(11-20) LiCuS surface in No. 194, 5.8 Å film
functional: SevenNet-0 (machine-learned potential)
specific surface energy: 0.43 J m⁻²

Ta2TiC3 in P-3m1, (10-10) surface, 10.8 Å film
functional: PET-OMat-S (machine-learned potential)
specific surface energy: 3.45 J m⁻²

AcH2 in Fm-3m, (111) surface, 10.1 Å film
functional: MACE-MPA-0 (machine-learned potential)
specific surface energy: 0.56 J m⁻²

(10-10) h-BN-type magnesium oxide surface, 12.1 Å film
functional: PET-OMAD-S (machine-learned potential)
specific surface energy: 1.17 J m⁻²
expt.: MgO (Fm-3m): mean surface energy = 1 J/m² (298 K, in vacuum or inert gas)

(11-20) ordered LiCl0.6Br0.4 surface in No. 166, 3.6 Å film
functional: PBE
remark: doubtful: it includes the strain energy of another functional's geometry
specific surface energy: 0.21 J m⁻²

(0001) β-silicon nitride surface, 5.9 Å film
functional: PBE
specific surface energy: 2.58 J m⁻²
expt.: Si3N4 (phase not stated): mean surface energy = 1.8 J/m² (powder, clean, not oxidised)

(10-10) hexagonal iron telluride surface, 3.6 Å film
functional: PBE
specific surface energy: 0.54 J m⁻²

(110) cubic gallium nitride surface, 6.4 Å film
functional: PBEsol
specific surface energy: 1.92 J m⁻²

(110) thortveitite-type copper pyrophosphate surface, 5.2 Å film
functional: MACE-MPA-0 (machine-learned potential)
specific surface energy: 0.33 J m⁻²

(11-20) ordered CdS0.6Se0.4 surface in No. 160, 4.3 Å film
functional: PET-OMat-S (machine-learned potential)
specific surface energy: 0.25 J m⁻²

tungsten (W), (111) surface plane, 7.4 Å film
functional: RPBE
remark: doubtful: it includes the strain energy of another functional's geometry
specific surface energy: 3.64 J m⁻²
expt.: W (Im-3m): mean surface energy = 2.9 J/m² (crystal-vapour)

(010) Na6ZnGe2 surface in No. 12, 7.8 Å film
functional: PBEsol+D3(BJ)
remark: doubtful: it includes the strain energy of another functional's geometry
specific surface energy: 0.67 J m⁻²

(010) ordered Zr0.5Ti0.5O2 surface in No. 18, 10.3 Å film
functional: PET-OMat-S (machine-learned potential)
specific surface energy: 0.97 J m⁻²

Ga2Al3As3Sb2 in R3m, (11-20) surface, 6.2 Å film
functional: PET-OMat-S (machine-learned potential)
specific surface energy: 0.55 J m⁻²

(11-20) ordered In0.4Ga0.2Al0.4P surface in No. 160, 6.0 Å film
functional: PBE
specific surface energy: 0.73 J m⁻²

(100) ordered Ta0.5Nb0.5N surface in No. 38, 7.4 Å film
functional: SCAN
remark: doubtful: it includes the strain energy of another functional's geometry
specific surface energy: 3.26 J m⁻²

HgZnSe2 in P3m1, (11-20) surface, 4.2 Å film
functional: PET-OMat-S (machine-learned potential)
specific surface energy: 0.11 J m⁻²

(100) Sc5AlN6 surface in No. 12, 20.1 Å film
functional: LDA
remark: doubtful: it includes the strain energy of another functional's geometry
specific surface energy: 1.44 J m⁻²

Au in Im-3m, (110) surface, 11.7 Å film
functional: AM05
remark: doubtful: it includes the strain energy of another functional's geometry
specific surface energy: 1.03 J m⁻²
expt.: Au (fcc, Fm-3m): mean surface energy = 1.4 J/m² (solid surface tension)

(10-10) epsilon-tantalum nitride surface in No. 189, 7.5 Å film
functional: PBEsol
specific surface energy: 2.98 J m⁻²

(100) Si5C3Ge2 surface in No. 5, 11.4 Å film
functional: PBEsol
remark: doubtful: the cells may differ in a second way, such as a distortion that only some of them made, so their differences needn't come from the stated change
specific surface energy: 1.77 J m⁻²

(11-20) VBC surface in No. 187, 4.1 Å film
functional: PET-OMat-S (machine-learned potential)
specific surface energy: 2.05 J m⁻²

(110) SrCu2N2 surface in No. 10, 12.5 Å film
functional: MACE-MPA-0 (machine-learned potential)
specific surface energy: -0.06 J m⁻²

gallium phosphide (GaP), (110) surface plane, 15.4 Å film
functional: PET-OMat-S (machine-learned potential)
specific surface energy: 0.74 J m⁻²
expt.: surface energy = 1.9 J/m² (zinc-blende, (110) face)

(010) Cd2HgSTe2 surface in No. 44, 8.9 Å film
functional: PET-OMat-S+D3(BJ) (machine-learned potential)
specific surface energy: 0.34 J m⁻²

Zr3N2 in R-3c, (0001) surface, 7.9 Å film
functional: LDA
remark: doubtful: it includes the strain energy of another functional's geometry
specific surface energy: 2.75 J m⁻²

(001) GaHg surface in No. 198, 5.7 Å film
functional: PET-MAD-S 1.6 (machine-learned potential)
specific surface energy: 0.19 J m⁻²

(100) Fe3CoNi3 surface in No. 44, 4.9 Å film
functional: PBEsol
specific surface energy: 2.73 J m⁻²

(001) HfWO4 surface in No. 4, 15.6 Å film
functional: r2SCAN
remark: doubtful: it includes the strain energy of another functional's geometry
specific surface energy: 2.43 J m⁻²

(110) TiCo2Al2 surface in No. 107, 4.0 Å film
functional: revPBE
remark: doubtful: it includes the strain energy of another functional's geometry
specific surface energy: 1.92 J m⁻²

(11-20) CuAl surface in No. 166, 4.1 Å film
functional: PET-MAD-S 1.6 (machine-learned potential)
specific surface energy: 1.54 J m⁻²

(001) Pt2Mo-type MoNi2 surface, 15.2 Å film
functional: PBEsol
specific surface energy: 2.94 J m⁻²